Calculated properties

| formula | functional | remark | log10 of an upper bound on the high-pressure rate constant in s⁻¹ (200 °C) | log10 of an upper bound on the high-pressure rate constant in s⁻¹ (300 °C) | log10 of an upper bound on the high-pressure rate constant in s⁻¹ (400 °C) |
|---|---|---|---|---|---|
| gas-phase reaction WOCl4(PMe3) → WOCl4 + PMe3 | a collision-limit estimate on CCSD(T)//PBE0-D3(BJ) | not checked against measurements | 6.7 | 8.7 | 10.1 |